Q: What does r²SCAN+rVV10 give for the etch step (*Ge)(*GeCl)(*Si)SiCl + H(g) → (*Ge)(*Si)SiHCl + *GeCl• (H• breaking the Si-Ge dimer bond, from the Si side) on Si<sub>0.5</sub>Ge<sub>0.5</sub>(100)-(2×1), with one Cl on each dimer atom (1.22 nm^2 surface supercell) (remark: this method missed its lab check on barriers; no saddle was found; one random arrangement of the alloy; semilocal DFT tends to lower or remove radicals' barriers)?
A: The activation barrier (from the start of the path) is 0.00 eV.

Task: estimate the HSE06-D3(BJ)//r²SCAN+rVV10 result for the etch step (*O)3Si(CH3) + HCl(g) → (*O)3SiCl + CH4(g) (HCl replacing CH3) on α-cristobalite SiO<sub>2</sub>(101) slab terminated by 4.9 single Si–OH groups per nm² of surface (supercell cross-section 1.63 nm²) (remark: r2SCAN+rVV10 missed its lab check on barriers).
Answer: activation barrier (from the adsorbed state) 2.03 eV, transition-state energy (relative to the separated reactants) 1.64 eV and reverse barrier (from the adsorbed products) 2.64 eV

Q: What does r²SCAN+rVV10 give for the reaction Br* + H* → HBr(g) (recombinative desorption) at two top atoms that surface each other across a trough (Si-Br and Si-H) on Si(110) surface with its remaining dangling bonds terminated by H (periodic surface cell, 1.25 nm²) (remark: this method missed its lab check on barriers; no saddle was found)?
A: The activation barrier is 3.17 eV.

Q: What does optB88-vdW//r²SCAN+rVV10 give for the reaction O-H* + HfCp(NMe2)3 → O-Hf(NMe2)3* + CpH (HfCp(NMe2)3 = (cyclopentadienyl)tris(dimethylamido)hafnium) on OH-terminated amorphous HfO<sub>2</sub> (6.7 OH nm⁻²) (simulation cell cross-section 1.19 nm²) (remark: r2SCAN+rVV10 missed its lab check on barriers; a higher saddle may lie on the way; crowded by its periodic images; includes a rearrangement of the surface; one patch of a glass that a learned potential made; other bonds change too)?
A: The activation barrier (from the adsorbed state) is 0.99 eV.